Calculated properties

compound	space group	theory	field gradient Vzz (Ag) [×10²¹ V/m²]	field gradient's asymmetry (Ag)	field gradient Vzz (In) [×10²¹ V/m²]	field gradient's asymmetry (In)	quadrupole coupling size (In) [MHz]	highest NQR line (In) [MHz]
monoclinic AgInMoO5	C2/c, #15	r2SCAN	-10.3	0.86	-26.6	0.12	497	82.7